DFT results

We ran SevenNet-l3i5 (machine-learned potential) on the (001) surface of FeB-type TiSi (space group Pnma) (7.5 Å film) and found that its E$_{surf}$ is 2.35 J m-2.